Simulation summary

an O vacancy in amorphous InGaZnO4 (cooled at 3 K/ps), 168-atom sample no. 7 by HISS (remark: a learned potential made the glass; not checked against measurements) → thermodynamic (+2/0) level measured downwards from the conduction band minimum, with the site optimized separately for each charge state 0.35 eV